Crystal, Symmetry, Functional, Remark, Energy of mixing from Au3In and Au3Sb in the Pmmn structure [meV/atom]
Au12In3Sb, Fmm2, HSE06 hybrid DFT, doubtful: it includes the strain energy of another functional's geometry, -7.377
Au6InSb, Pmm2, HSE03, doubtful: it includes the strain energy of another functional's geometry, -4.472